Simulation summary

crystal	system	functional	remark	isotropic component of the ⁹¹Zr hyperfine tensor [MHz]
m-O2Zr	Ir_Zr, charge -2, spin 1/2, about C1 symmetry, nucleus: Zr with 7 O at 2.05 to 2.22 Å, 3.58 Å from the atom with the most spin	PBEsol on HSE06 geometries	hardly checked against measurements for such a metal; this charge is never the stable one; the isotropic part is numerically unsure by about 3 MHz; the isotropic part lacks core polarization	-7.07